Simulation summary

3R-molybdenum disulphide by DFT (LDA) → calculated lowest direct band-gap energy E$_{dir}$ 1.838 eV
GeSi2 [Cm], +0.75% biaxial strain in the (001) plane by HSE06@PBE → calculated lowest direct band-gap energy E$_{dir}$ 1.145 eV
tetragonal lutetium scandium aluminum oxide (Lu$_{2}$ScAlO$_{6}$) [P4/mmm] by B3LYP → calculated lowest direct band-gap energy E$_{dir}$ 4.555 eV
CuPt-ordered GaAlAs$_{2}$ by GW (G0W0 from PBEsol) → calculated lowest direct band-gap energy E$_{dir}$ 1.197 eV
trigonal In$_{6}$PAs$_{5}$ [P3m1], under biaxial strain of -2.4% in the (0001) plane by r²SCAN+D3(BJ)-ATM → calculated lowest direct band-gap energy E$_{dir}$ 0.301 eV
monoclinic AgSbCl$_{4}$ [C2/m], under biaxial strain of +1% in the (100) plane by PBE+D3(BJ) → calculated lowest direct band-gap energy E$_{dir}$ 1.591 eV
Al2AsSb [R3m], +3.6% shear strain between [0001] and [1-100] by GW (G0W0 from PBE) → calculated lowest direct band-gap energy E$_{dir}$ 1.260 eV
monoclinic tin cadmium oxide (Sn$_{3}$CdO$_{4}$) [Cm] by r²SCAN0 → calculated lowest direct band-gap energy E$_{dir}$ 2.389 eV
wurtzite silicon carbide, under biaxial strain of +1% in the (0001) plane by GW (G0W0 from PBE) → calculated lowest direct band-gap energy E$_{dir}$ 4.843 eV [experimental value: unstrained SiC (3C, F-43m): smallest direct gap = 6.0 eV (298 K)]
cubic BTO [Pm$\bar{3}$m] by DFT (LDA) → calculated lowest direct band-gap energy E$_{dir}$ 1.893 eV [experimental value: band gap = 3.41 eV (thermal gap from high-temperature equilibrium conductivity (above 600 C), conductivity minimum vs PO2)]
Y2CdP2Br2 [R3m], +1.5% biaxial strain in the (0001) plane by DFT-PBE → calculated lowest direct band-gap energy E$_{dir}$ 0.550 eV
trigonal scandium aluminum nitride (ScAlN$_{2}$) [P3m1], -1.2% uniaxial strain parallel to [11$\bar{2}$0] by DFT-PBEsol → calculated lowest direct band-gap energy E$_{dir}$ 3.155 eV